Computed values

- Si(100)-(2×1):H with one H per dimer atom, dichlorobis(cyclopentadienyl)hafnium adsorbed, 1.18 nm² cell, gas at 10 Pa: transition-state theory on optB88-vdW//r²SCAN+rVV10 (remark: not checked against measurements) log10(equilibrium coverage) of the molecularly adsorbed species at 250 °C, as a fraction of sites and with reactions neglected -7.4
- a-Si2N2O with mixed termination (1.7 NH2 + 3.4 OH + 3.4 NH per nm²), HfCl4 adsorbed, 1.18 nm² cell, gas at 10 Pa: transition-state theory on HSE06-D3(BJ)//r²SCAN+rVV10 (remark: not checked against measurements; includes a surface proton's move; one patch of a glass that a learned potential made; the slab has a lower form) log10(equilibrium coverage) of the molecularly adsorbed species at 250 °C, as a fraction of sites and with reactions neglected 0.0